DFT results

hybrid DFT (HSE06) gives Tl2LaCl5 (Pnma) a mean atomic volume of 30.7 A^3/atom.

DFT (r2SCAN) predicts that the (10-12) surface of TiCrAs2 (P-3m1) has a surface energy of 1.36 J m⁻².

DFT (r2SCAN) predicts that Ir2Pd (P-3m1) has an rms electron velocity at the Fermi level of 5.22 10⁵ m/s, an a-axis plasma frequency of 8.13 eV, an ωp,b of 8.13 eV and a Drude plasma frequency for E ∥ c of 7.22 eV.

r2SCAN+rVV10 gives Te17Se12 (P1) a formation enthalpy of 0.11 eV/atom.

r2SCAN+rVV10 predicts that Ag2OsBr6 (R-3) has a mass per unit volume of 6.23 g/cm³, an E_hull (compound itself excluded from the hull) of 2 meV/atom and a cohesive energy of the solid of 2.96 eV/atom.

DFT (r2SCAN) gives a (0001) slab of hexagonal ZnTiO3 (slab: large) a ΔE_ads(NH3) with the XC functional of this run of -1.07 eV.

DFT (r2SCAN) gives BiAsS3 (Pnma) a mean atomic volume of 24.7 A^3/atom.

DFT (r2SCAN) predicts that a (0 1 0) slab of YGeSi (Cmcm) has a surface energy of 1.14 J m⁻².

r2SCAN+rVV10 gives NaCaMgAlSi4O12 (C2) a calculated E_gap of 6.06 eV.

DFT (r2SCAN) gives a (1 1 0) slab of NaSrHfNbO6 (F-43m) a surface energy of 1.28 J m⁻².

r2SCAN0 predicts that Hf7TaO16 (P1) has a mass per unit volume of 10.27 g/cm³ and an E_hull (compound itself excluded from the hull) of 22 meV/atom.

DFT (r2SCAN) predicts that BaGa2Se4 (Cccm) has a mean atomic volume of 29.5 A^3/atom.

DFT (r2SCAN) predicts that Heusler Fe2VGa has a formation enthalpy of -0.16 eV/atom.

DFT (r2SCAN) predicts that BaCaTi2O6 (Amm2) has a mass per unit volume of 4.82 g/cm³, an E_hull (compound itself excluded from the hull) of 31 meV/atom and a cohesive energy of the solid of 6.45 eV/atom.

DFT (r2SCAN) gives Co5Pt4 (I4/mmm) a formation enthalpy of -0.11 eV/atom.

r2SCAN+rVV10 predicts that NaBa2O (Cmme) has a mass per unit volume of 2.93 g/cm³, an E_hull (compound itself excluded from the hull) of -7 meV/atom, a cohesive energy of the solid of 3.54 eV/atom and a DOS at the Fermi level of 0.49 per eV per atom.

r2SCAN+rVV10 predicts that Na2ReO3 (P63/mcm) has a modulus of elasticity in shear of 39 GPa and a modulus of elasticity in tension of 96 GPa.

DFT (r2SCAN) predicts that Ta5Ge3B (P6_3/mcm) has a bulk modulus of 218 GPa.

DFT (r2SCAN) gives Sr4SnN4 (P-1) a mean atomic volume of 19.3 A^3/atom.

DFT (r2SCAN) gives Rb2SiS3 (C2/m) a static relative permittivity εr screening a point charge of 6.8.

DFT (r2SCAN) gives the fluorine interstitial in Mn2FeGe3 (Cmmm) a binding energy Eb of one inserted F atom of 2.84 eV, a V(host + one F atom) − V(host) of 5.2 Å³ and a difference in total cell magnetic moment (with minus without one interstitial F atom) of 0.13 μB.

DFT (r2SCAN) gives Pd5Al2 (Ibam) a calculated E_gap of 0.00 eV.

DFT (r2SCAN) predicts that La6As5Se (C2/m) has a net magnetization of 0.00 μ_B/atom.

DFT (r2SCAN) gives Pb2MgO5 (Cmcm) a mass per unit volume of 7.40 g/cm³, an E_hull (compound itself excluded from the hull) of 49 meV/atom and a cohesive energy of the solid of 4.10 eV/atom.